Benchmark for perovskite KCoF3 (Pm-3m)

Density: calculated: DFT-PBEsol 3.92 g/cm³; DFT-r2SCAN 3.87 g/cm³; DFT-PBE 3.737 g/cm³; r²SCAN+U 3.83 g/cm³ | lab: 3.821 g/cm³ (cubic perovskite, 298 K, X-ray density)